Calculated properties

| crystal | system | functional | calculated VBM–CBM gap [eV] |
|---|---|---|---|
| Ca3InGa | (001) surface slab, ~8 Å slab cut parallel to {110} of the tetragonal parent structure, with Y occupying the outermost Ca sites | HISS | 0.0 |